DFT results

Compound	System	Theory	Remark	Result
a-Al<sub>2</sub>O<sub>3</sub> functionalized with OH at 7.2 groups/nm²	surface O atom (bonded to H and Al, and to Si of the adsorbate; level with the adsorbate-free surface's top heavy atom) beside intact adsorbed Si(nPr)Cl3, 0.90 nm⁻² coverage	r²SCAN ΔSCF on r²SCAN+rVV10 geometries	its lab check passed, but had no case like this; one small patch, and a learned potential made the glass; the surface is metastable, as it has a lower form; at best metastable, as a reacted form is lower; a bond of the surface opens	core-level O 1s binding energy (from the vacuum level of the adsorbate-free surface, calibrated to one measured line) 538.83 eV; core-level O 1s binding-energy shift (relative to the substrate's own line) 2.80 eV; initial-state part of the O 1s shift (relative to the substrate's own line) 2.27 eV; final-state (screening) part of the O 1s shift (relative to the substrate's own line) 0.53 eV
α-quartz SiO<sub>2</sub>(0001) with a geminal silanol density of 9.7 nm⁻²	surface O atom (bonded to Si, and to O of the adsorbate; 1.8 Å below the adsorbate-free surface's top heavy atom) beside adsorbed atomic O, 0.70 nm⁻² coverage	HSE06 ΔSCF on r²SCAN+rVV10 geometries	its lab check passed, but had no case like this; at best metastable, as a reacted form is lower; a bond of the surface opens; less sure, as electrons probably drifted into a level that the hole pulls down	core-level O 1s binding energy (from the vacuum level of the adsorbate-free surface, calibrated to one measured line) 539.15 eV; core-level O 1s binding-energy shift (relative to the substrate's own line) 1.17 eV
amorphous InGaZnO4 with 6.9 OH per nm²	O atom (bonded to H and C, and to Ga of the surface; donating an H bond to O) of intact adsorbed MeOH, coverage 0.86 per nm²	r²SCAN ΔSCF on r²SCAN+rVV10 geometries	its lab check passed, but had no case like this; one small patch, and a learned potential made the glass; the surface is metastable, as it has a lower form; at best metastable, as a reacted form is lower	core-level O 1s binding energy (from the vacuum level of the adsorbate-free surface, calibrated to one measured line) 538.23 eV; core-level O 1s binding-energy shift (relative to the substrate's own line) 3.68 eV; initial-state part of the O 1s shift (relative to the substrate's own line) 1.90 eV; final-state (screening) part of the O 1s shift (relative to the substrate's own line) 1.78 eV
bare Co(0001) slab	O atom (bonded to C, and to Co of the surface) of intact adsorbed HCOOH, 1.19 nm⁻² coverage	PBEsol ΔSCF on r²SCAN+rVV10 geometries	-	core-level O 1s binding energy (from the Fermi level, calibrated to one measured line) 532.23 eV
Si(111):H with a single H on every topmost Si atom	O atom (in ClMoO2; bonded to Mo; one of 2 alike) of the adsorbed product of the step Si-H* + MoO2Cl2 → Si-MoO2Cl* + HCl, 0.87 nm⁻² coverage	r²SCAN ΔSCF on r²SCAN+rVV10 geometries	its lab check passed, but had no case like this; the product may have lower forms; less sure, as electrons probably drifted into a level that the hole pulls down	core-level O 1s binding energy (from the vacuum level of the adsorbate-free surface, calibrated to one measured line) 535.26 eV
ZrO<sub>2</sub>(001) (monoclinic, hydroxylated, bridging OH at 7.5 nm⁻²)	surface O atom (bonded to H and 2 Zr; donating an H bond to O; 0.7 Å below the surface's top heavy atom; one of 4 alike)	r²SCAN ΔSCF on r²SCAN+rVV10 geometries	its lab check passed, but had no case like this	core-level O 1s binding energy (from the vacuum level, calibrated to one measured line) 536.41 eV; core-level O 1s binding-energy shift (relative to the substrate's own line) 1.38 eV; initial-state part of the O 1s shift (relative to the substrate's own line) 0.35 eV; final-state (screening) part of the O 1s shift (relative to the substrate's own line) 1.03 eV
Ir(111) with one fcc-bound O atom per four top-layer Ir atoms (2×2 periodicity)	surface O atom (bonded to 3 Ir, and to Hf of the adsorbate; 0.1 Å above the adsorbate-free surface's top heavy atom) beside intact adsorbed HfCl4, 0.98 nm⁻² coverage	r²SCAN ΔSCF on r²SCAN+rVV10 geometries	its lab check passed, but had no case like this	core-level O 1s binding energy (from the Fermi level, calibrated to one measured line) 530.45 eV
monoclinic HfO<sub>2</sub>(-111) fluorinated to 18.3 F atoms/nm²	O atom (bonded to Mo, and to Hf of the surface) of intact adsorbed MoO2Cl2, 0.76 nm⁻² coverage	PBEsol ΔSCF on r²SCAN+rVV10 geometries	its lab check passed, but had no case like this; the surface is metastable, as it has a lower form; a bond of the surface opens	core-level O 1s binding energy (from the vacuum level of the adsorbate-free surface, calibrated to one measured line) 538.19 eV; core-level O 1s binding-energy shift (relative to the substrate's own line) 0.36 eV
(2×2)-O/Ru(0001) (0.25 ML, hcp hollow)	O atom (bonded to C, and to Ru of the surface; accepting an H bond from O) of intact adsorbed acetylacetone (enol), 0.99 nm⁻² coverage	RPBE ΔSCF on r²SCAN+rVV10 geometries	its lab check passed, but had no case like this	core-level O 1s binding energy (from the Fermi level, calibrated to one measured line) 531.42 eV
bare Rh(111) slab	O atom (bonded to H and O) of intact adsorbed H2O2, 1.01 nm⁻² coverage	PBEsol ΔSCF on r²SCAN+rVV10 geometries	at best metastable, as a reacted form is lower	core-level O 1s binding energy (from the Fermi level, calibrated to one measured line) 531.62 eV
O(2×1)/Mo(110) with threefold-hollow adsorption at θ_O = 0.5	O atom (bonded to H and C, and to 2 Mo of the surface) of intact adsorbed BuOH, 0.89 nm⁻² coverage	r²SCAN ΔSCF on r²SCAN+rVV10 geometries	its lab check passed, but had no case like this	core-level O 1s binding energy (from the Fermi level, calibrated to one measured line) 533.64 eV